First-principles data

YSc [P-6m2]; SCAN; calculated band gap: 0.00 eV
WZrSe₃Te [P3m1]; HSE; calculated band gap: 0.00 eV